First-principles data

Crystal	Symmetry	Method	Result
Ba2ScSnO6	Fm-3m	r2SCAN	Curie temperature 130 K; mean field temperature 169 K; Curie Weiss temperature 169 K; magnon bandwidth 785 meV
CsCrVCl6	P312	r²SCAN+U+rVV10	Curie temperature 34 K; mean field temperature 94 K; Curie Weiss temperature 94 K; magnon bandwidth 32 meV
Ca2NiMnO6	P312	r²SCAN+U	Curie temperature 5.4 K; mean field temperature 18 K; Curie Weiss temperature 18 K; magnon bandwidth 6.2 meV; spin wave stiffness 3.7 meV Å²; exchange stiffness 0.04 pJ/m
L12 Pd3Pt	-	r2SCAN	Curie temperature 228 K; mean field temperature 278 K; Curie Weiss temperature 278 K; magnon bandwidth 636 meV
YTiCo4	F-43m	r2SCAN	Curie temperature 764 K; mean field temperature 1110 K; Curie Weiss temperature 1110 K; magnon bandwidth 875 meV
TiCoPdZn	P4mm	r2SCAN	Curie temperature 290 K; mean field temperature 359 K; Curie Weiss temperature 359 K; magnon bandwidth 302 meV
ScCrO4	C2221	r²SCAN+U	Curie temperature 32 K; mean field temperature 45 K; Curie Weiss temperature 45 K; magnon bandwidth 46 meV; spin wave stiffness 73 meV Å²; exchange stiffness 0.38 pJ/m
TiNiB3	Cmcm	r2SCAN	Curie temperature 73 K; mean field temperature 103 K; Curie Weiss temperature 103 K; magnon bandwidth 251 meV